| Compound | Symmetry | System | Method | Remark | Result |
|---|---|---|---|---|---|
| polar orthorhombic (Pca21) Hf₀.₅Zr₀.₅O₂ with Ce on 6.25% of the cation sites | - | (001) epitaxial film, 0% biaxial strain, alloy modeled by one Hf₁₅Zr₁₅Ce₂O₆₄ SQS | r2SCAN+rVV10 | - | cell volume normalised by the number of cation sites 33.99 Å3; mean polar displacement of the anions from their fluorite sites 0.279 Å; mean of the two in-plane normal stresses (positive in tension) 0.0 GPa |
| Co solute at the Σ5(310)[001] STGB in bcc Nb | - | 0.86 nm² per solute atom | r2SCAN | only its sign was checked against measurements; the two sides sheared, so it depends on the coverage | Δ(2γ_int) per solute atom in the Rice-Wang model, solute at its most stable site on either fracture surface (negative = embrittling) 0.75 eV; solute-induced change in work of separation, with the solute at its most stable site on either fracture surface 0.14 J/m^2 |
| gaseous GeFBr2 | - | name: dibromofluorogermyl radical | B2GP-PLYP-D3(BJ)//ωB97X-D3(BJ) | not checked against measurements | VIE 9.55 eV; adiabatic ionization energy (AIE) 8.50 eV; EA_v 2.94 eV; adiabatic EA 3.79 eV; E(neutral) − E(anion) at the anion's equilibrium geometry 4.34 eV |
| Cu on Ta's site in amorphous Cu50Ta50 | - | mean over sites | RPBE on r2SCAN geometries | the same calculation in r2SCAN missed its lab check; a learned potential made the glass; only 2 sites gave a value; sites were chosen for an easy hop of the host's atom | excess activation energy of vacancy-mediated hopping over Ta's own (hop barrier difference less vacancy binding) 0.12 eV |
| amorphous InGaZnO4 (cooled at 270 K/ps) | - | Zn atom (bonded to 4 O; 3.53 Å from the defect) at interstitial H (charge -1; as H on metal; nearest metals Ga at 1.6 Å, Ga at 2.0 Å, In at 2.6 Å, Zn at 3.5 Å and Zn at 3.5 Å) | r2SCAN | not checked against measurements; a learned potential made the glass; usually not the lowest form at this charge; without the cell's charged background, about 0.2 eV higher per unit of positive charge; with the core hole its sign may differ | initial-state chemical shift of the Zn 1s binding energy from its mean in the defect-free film -0.04 eV; initial-state Zn 1s core-level shift (CLS) from the same atom's binding energy in the pristine structure 0.02 eV |
| calcium disilicide | No. 166 | Ca on Si's site paired with one Si vacancy | PBEsol + transition-state theory with r2SCAN vibrations | the same calculation in r2SCAN missed its lab check on diffusion in compounds; a lower path may exist; may not be converged with the cell's size; an unusually large prefactor, for which the harmonic approximation is untested | log10 of the defect diffusion coefficient along the c axis in cm²/s at 300 °C -34.6 |
| C–C bond scission (C2* → 2 C*) on the Al–Sc-terminated (111) surface of Al₃Sc | - | - | rev-vdW-DF2 | - | C–C distance at the transition state (breaking bond) 1.99 Å; magnitude of the TS imaginary frequency with the slab atoms held fixed 258 1/cm; Q_ads^TS (Bader, net) -4.44 e; zero-point energy contribution to the forward activation barrier -0.06 eV |
| gaseous WCl5(NCMe) | - | name: (acetonitrile)pentachlorotungsten | ωB97M-V//ωB97X-D3(BJ) | - | contribution of tungsten 5d atomic orbitals to the molecular orbital holding the excess electron in the relaxed anion 65 %; contribution of chlorine 3p atomic orbitals to the molecular orbital holding the excess electron in the relaxed anion 28 %; r.m.s. radius of the attached electron's orbital in the geometry-optimised anion 1.8 Å |
| single Sb atom on freestanding monolayer 1H-MoS₂ with a V_Mo defect | - | - | RPBE on r2SCAN+rVV10 geometries | not checked against measurements; a trap on the path costs more to leave; assumes that the spin changes freely; leaving the opening costs more | ΔE‡ for passage through the sheet, relative to the landing site 1.44 eV |
| amorphous InGaZnO_x (In/Ga/Zn molar ratio 4/2/3) | - | O atom (bonded to 3 In and 1 Zn; 3.18 Å from the defect) at an O vacancy (charge 0; the missing O was bonded to 1 In and 2 Ga; nearest metals Ga at 1.5 Å, In at 1.7 Å, Ga at 2.9 Å, In at 3.0 Å and Zn at 3.2 Å) | r2SCAN | not checked against measurements; a learned potential made the glass; with the core hole its sign may differ | initial-state chemical shift of the O 1s binding energy from its mean in the defect-free film -0.44 eV; initial-state O 1s core-level shift (CLS) from the same atom's binding energy in the pristine structure -0.26 eV |
| bare, unpassivated (0001) surface of the α polymorph of Al₂O₃ | - | F atom (bonded to C; one of 7 alike) of intact adsorbed octafluorocyclobutane, adsorbate coverage of 0.73 per nm² | r2SCAN ΔSCF on r2SCAN+rVV10 geometries | its lab check passed, but had no case like this; less sure, as electrons probably drifted into a level that the hole pulls down | F 1s XPS peak position on a binding-energy scale zeroed at the adsorbate-free surface's vacuum level and calibrated with one measured line 694.67 eV |
| bare (010) surface of NiSi (space group Pnma, b < a and b < c) | - | Cl atom (bonded to Sn, and to Si of the surface; one of 2 alike) of intact adsorbed SnCl4, adsorbate coverage of 0.89 per nm² | r2SCAN on r2SCAN+rVV10 geometries | the thin slab distorts; the surface is metastable, as it has a lower form; partly dissociated, with a bond stretched by over 18%; at best metastable, as a reacted form is lower | atoms-in-molecules (AIM) charge on Cl in the ground state -0.73 e; Bader charge on core-ionised Cl, counting the hole's positive charge -0.09 e; extra electrons in the adsorbate's Bader volumes with the core hole relative to the ground state (overestimate of charge transfer) 0.48 |
| 4H-SiC (P63mc) with Sb on 2.78% of the C sites (1.3×10²¹ cm⁻³) | - | periodic array of neutral dopants, site beside 4 Si (hexagonal), at the undoped r2SCAN lattice, site symmetry 3m, no spin-orbit coupling | HSE06 on r2SCAN geometries | not checked against measurements; another form is close in energy, and other methods may prefer it; the valence band edge is ill-defined | computed mean energy of the second-lowest impurity band in the gap (above the valence band edge) 0.48 eV; computed bottom of the second-lowest impurity band in the gap (above the valence band edge) 0.13 eV; computed top of the second-lowest impurity band in the gap (above the valence band edge) 0.69 eV; filling of the second-lowest impurity band in the gap 100 %; share on Sb of the second-lowest impurity band in the gap 34 %; share on Sb's neighbors of the second-lowest impurity band in the gap 13 % |
| a single F adatom on Cu(100) | - | - | PBEsol | the same calculation in r2SCAN+rVV10 missed its lab check on barriers | hopping barrier along the easiest diffusion direction 0.039 eV |
| dissociation of an isolated HfOBr₂ molecule into HfOBr and Br⁻ upon capture of a free electron | - | - | ωB97M-V//ωB97X-D3(BJ) | not checked against measurements | minimum energy thermochemically required for the reaction at 0 K 1.10 eV |
| the aqueous cleavage of the Si-H bond of SiH3-H by OH⁻ | - | 3 further explicit waters, etchant at 1 mol/L, associative path | DLPNO-CCSD(T)/CBS//B3LYP-D4 plus ωB97M-V/SMD solvation | this method missed its lab check; the change with temperature is unreliable | log10 of the Eyring rate constant per bond (s⁻¹) at 80 °C and 1 M etchant 0.7 |
| the reaction AlH3(N(CH3)3)* → AlH3* + N(CH3)3* on Al/Ni-terminated NiAl(110) precovered with 8.5 CO per nm² | - | 0.94 nm² cell | r2SCAN+rVV10//rev-vdW-DF2 | the same calculation in rev-vdW-DF2 missed its lab check on clean surfaces' barriers; only an estimate, as no saddle converged | transition-state energy relative to the adsorbed reactant 1.45 eV; energy of the activated complex relative to the reactant in the gas phase 0.39 eV |
| the gas-phase dissociative electron attachment e⁻ + Fe(CO)3(CNMe) → Fe(CO)3⁻ + CNMe | - | CNMe: methyl isocyanide | PBE0-D3(BJ)//ωB97X-D3(BJ) | not checked against measurements; a ground state's spin is unsure | minimum energy thermochemically required for the reaction at 0 K 0.06 eV |
| RuGa | No. 221 | slip by [001] on (110) | r2SCAN | - | length of the slip vector, b 2.999 Å |
| clean Mo(110) | - | C atom (in C4H9S; bonded to 2 H and 2 C; the higher in binding energy of 2 such) of reacted BuSH (split into C4H9S (on Mo) and H (on Mo)), adsorbate coverage of 0.89 per nm² | PBEsol ΔSCF on r2SCAN+rVV10 geometries | not checked against measurements; other products may be lower | core-level C 1s binding-energy shift (relative to C bonded to 2 H and 2 C in gaseous BuSH, 1.52 and 1.53 Å from its heavy neighbours, after adding the adsorbate-free surface's work function) -0.96 eV |
| the product complex of the gas-phase reaction MoOF4 + Si(NH2)3 → MoOF3 + SiF(NH2)3 | - | doublet; second reactant: a molecular model of a K centre, which is a threefold Si with an unpaired electron; surface modeled: silicon nitride | ωB97M-V//ωB97X-D3(BJ) | not checked against measurements | H − H(separated reactants) at 298 K -444.3 kJ/mol |
| amorphous In-Ga mixed oxide with a molar In-to-Ga ratio of 3:1 | - | O atom (neighbours Ga at 1.98 Å (which has 4 O), In at 2.18 Å (5 O), In at 2.27 Å (4 O), In at 2.53 Å (6 O); 2.58 Å from the defect) at an O vacancy holding one H (charge +1; as H on metal; the missing O was bonded to 1 In and 2 Ga; nearest metals Ga at 2.1 Å, In at 2.3 Å, Ga at 2.7 Å, Ga at 3.3 Å and In at 3.5 Å) | r2SCAN | such values missed their lab check; a learned potential made the glass; the sign means little, as η is near 1 | nuclear quadrupole coupling constant C_Q of ¹⁷O -2.20 MHz; electric field gradient asymmetry parameter 0.99 |
| diamond cubic silicon | No. 227 | (Au_Si + Al_Si) complex, total magnetization (μB): 1 for q = +1, 2 for q = 0 | DD-r2SCAN | the spin is unsure; such values missed their lab check | emission bandwidth at 0 K for electron capture by a center of charge +1 0.08 eV; free-to-bound emission linewidth at 0 K (hole capture in charge state 0) 0.05 eV |
| isolated system of one neutral carbon atom and one neutral oxygen atom | - | for the lowest state found, signed by the polarity of the oxygen end | scalar-relativistic r2SCAN | - | dipole at 0.25 Å internuclear separation -0.99 D; dipole at 0.3 Å internuclear separation -1.26 D; dipole at 0.35 Å internuclear separation -2.39 D; dipole at 0.4 Å internuclear separation -2.08 D; dipole at 0.45 Å internuclear separation 0.65 D; dipole at 0.5 Å internuclear separation 1.36 D |
| CHF3 adsorbed on bare anatase TiO2(101) | - | coverage 0.86 per nm², intact | HSE06-D3//r2SCAN+rVV10 | not checked against measurements | adsorption energy E_ads (negative = exothermic) -0.44 eV |
| β-gallium(III) oxide | - | (V_Ga + F_O) complex, charge +1, spin 3/2, on the Ga site with 4 O at a mean 1.84 Å and the O site with 3 Ga at a mean 1.91 Å, about Cs symmetry, nucleus: Ga with 6 O at 1.91 to 2.12 Å, 4.51 Å from the atom with the most spin | PBEsol on HSE06 geometries | the ground state is unsure; the isotropic part lacks core polarization | A_iso(⁶⁹Ga) -26.5 MHz; Ga-69 dipolar hyperfine constant A_dip (A∥ = A_iso + 2A_dip) 0.41 MHz |
| elementary step cyclo[C(C(C)(CH₂))CHCHC(CH₂)CHCH]* + O* -> cyclo[C(C(C)(CH))CHCHC(CH₂)CHCH]* + OH* on the Ru(0001) surface | - | - | r2SCAN+rVV10//rev-vdW-DF2 | the same calculation in rev-vdW-DF2 missed its lab check | barrier height from the separately adsorbed reactants 1.85 eV |
| Si dangling bond back-bonded to two Si and one O near the HfO₂/Si(001) interface | - | 0.5 Å into the silicon from its upper (001) interface with HfO₂ (interface 1) | HSE06 | one site in one model; this method failed its lab check | U_eff = E(q+1) + E(q−1) − 2E(q) at q = 0 0.73 eV |
| wurtzite AlN | P63mc | B on Al's site, charge 0 | r2SCAN | such values missed their lab check | initial-state N 1s core-level binding-energy shift relative to the perfect crystal (single atom 1.7 Å from the defect center, lower value of the 2 inequivalent sites at that distance) 0.28 eV; initial-state ΔEB(N 1s) w.r.t. perfect crystal (avg. of 3 atoms at r = 1.7 Å from defect center, higher-valued of 2 site types at this r) 0.37 eV; initial-state N 1s core-level shift ΔEB with respect to the perfect crystal for the atom at 3.1 Å from the defect centre -0.21 eV |
| Gd,Ta-codoped polar orthorhombic Hf₀.₅Zr₀.₅O₂ (Pca2₁) with 6.25% Gd and 6.25% Ta on the cation sites | - | zero stress, single Hf₁₄Zr₁₄Gd₂Ta₂O₆₄ SQS, single domain, axis 1 ∥ long axis, axis 3 ∥ P (fluorite reference) | r2SCAN+rVV10 | not checked against measurements | stiffness tensor element c44 90 GPa; stiffness tensor element c55 90 GPa; stiffness tensor element c66 129 GPa |
| cyclo[CH2CH2CH2CHCH] adsorbed on Si-terminated ZrSi2(021) (axes c < a < b) | - | - | optB88-vdW//rev-vdW-DF2 | the same calculation in rev-vdW-DF2 missed its lab check | E_ads (negative if bound) -1.29 eV; formation energy referenced to gas-phase CH₄ and H₂ 3.51 eV |
| the reaction cyclo[CH2CH2CHCHCH]* → CpH* + H* on Si-terminated MnP-type RhSi(011) (axes b < a < c) | - | - | harmonic transition-state theory on r2SCAN+rVV10//rev-vdW-DF2 | the same calculation in rev-vdW-DF2 missed its lab check on barriers | decadic logarithm of the forward rate coefficient in s⁻¹ at 200 °C 4.6; decadic logarithm of the forward rate coefficient in s⁻¹ at 300 °C 6.2; decadic logarithm of the forward rate coefficient in s⁻¹ at 400 °C 7.4; base-10 logarithm of the per-site reverse rate constant in s⁻¹ at 300 °C and unit coverages 4.8 |